{"compound": "Al6 Mn1", "space_group": "Cmcm", "system": "aluminum-site gold (Au_Al) (site 1 of 3), 1/24 substitution", "method": "r2SCAN", "lattice constant a [Å]": 7.492, "lattice constant b [Å]": 6.391, "lattice constant c [Å]": 8.796, "mean distance from the doped site to its 11 nearest neighbours [Å]": 2.747, "change in volume per atom [%]": 0.666}
{"compound": "Hf6IrSb2", "space_group": "P31m", "method": "r2SCAN", "lattice constant a [Å]": 7.784, "lattice constant c [Å]": 3.614}